Calculated properties

compound & symmetry & system & theory & low-frequency dielectric constant \\
\hline
Ga2Al3P4As & Imm2 & +2.4% biaxial strain in the (010) plane & r2SCAN+D4 & 10.7 \\
LaYMo2N6 & Pm & - & DFT (r2SCAN) & 24.5 \\